First-principles data

* a-InGaZnO4, Ga atom (bonded to 4 O; 3.55 Å from the defect) at an O vacancy holding one H (charge +1; as H on metal; the missing O was bonded to 2 In, 1 Ga and 1 Zn; nearest metals Ga at 1.7 Å, In at 2.4 Å, Zn at 2.6 Å, In at 2.8 Å and Zn at 3.2 Å): HSE06 on r2SCAN geometries (remark: such values missed their lab check; a learned potential made the glass) nuclear quadrupole coupling constant C_Q of ⁷¹Ga 13.2 MHz